Ni(111) on TaN(001) (rock salt structure) by r2SCAN+rVV10 -> Young contact angle θ_Y 59 degrees, metal–substrate distance 2.11 Å